Task: estimate the GGA-PBE result for CoNiO2 (P2/m, No. 10) (-1% (010) biaxial strain).
Answer: lattice parameter a 3.001 Å, b lattice parameter 2.928 Å, lattice constant c 4.212 Å, mass density 6.713 g/cm³, average nearest-neighbor distance 2.097 Å and minimum distance from Co to its nearest neighbors 2.097 Å

Q: What does GGA-PBE give for MnNi3 (P4/mmm, No. 123) (ε_[001] = -0.8%, uniaxial)?
A: The lattice parameter a is 2.521 Å, the lattice constant c is 7.028 Å, the mass density is 8.591 g/cm³, the average nearest-neighbor distance is 2.498 Å, the minimum distance from Ni to its nearest neighbors is 2.493 Å and the longest Ni bond length in the first coordination shell is 2.521 Å.

Q: What does GGA-PBEsol give for ZrWMo4N6 (P3m1, No. 156) (ε_[1-100] = -1.2%, uniaxial)?
A: The lattice parameter a is 2.841 Å, the lattice constant c is 17.20 Å, the mass density is 10.19 g/cm³, the average nearest-neighbor distance is 2.157 Å, the minimum distance from Mo to its nearest neighbors is 2.131 Å and the longest Mo bond length in the first coordination shell is 2.200 Å.

Task: estimate the rev-vdW-DF2 result for AuTlAsCl (P3m1, No. 156) (at a pressure of 1 GPa).
Answer: lattice parameter a 4.269 Å, lattice constant c 7.554 Å, mass density 7.127 g/cm³, average nearest-neighbor distance 2.668 Å, minimum distance from Cl to its nearest neighbors 2.870 Å and longest Cl bond length in the first coordination shell 2.870 Å

Q: What does GGA-PBEsol give for ordered ZnSe0.5S0.5 (P3m1, No. 156) (ε_[11-20] = -2%, uniaxial)?
A: The lattice parameter a is 3.883 Å, the lattice constant c is 12.79 Å, the mass density is 4.877 g/cm³, the average nearest-neighbor distance is 2.353 Å, the minimum distance from Zn to its nearest neighbors is 2.316 Å and the longest Zn bond length in the first coordination shell is 2.442 Å.

Q: What does GGA-PBEsol give for KO3Br (R3m, No. 160)?
A: The lattice parameter a is 5.927 Å, the lattice constant c is 8.209 Å, the mass density is 3.331 g/cm³, the average nearest-neighbor distance is 1.915 Å, the minimum distance from K to its nearest neighbors is 2.845 Å and the longest K bond length in the first coordination shell is 3.031 Å.
Experimentally, it has a = 6.02, c = 8.16 Å (G0_7 type) and a density of 3.27 g/cm³.

Q: What does GGA-PBE give for ordered Na0.5Li0.5AsF6 (R-3m, No. 166)?
A: The lattice parameter a is 5.548 Å, the lattice constant c is 27.95 Å, the mass density is 2.726 g/cm³ and the average nearest-neighbor distance is 1.823 Å.

Task: estimate the GGA-PBEsol result for Fe2Co3Ni3 (P-4m2, No. 115) (-0.8% (001) biaxial strain).
Answer: lattice parameter a 3.477 Å, lattice constant c 6.952 Å, mass density 9.179 g/cm³, average nearest-neighbor distance 2.452 Å, minimum distance from Co to its nearest neighbors 2.451 Å and longest Co bond length in the first coordination shell 2.465 Å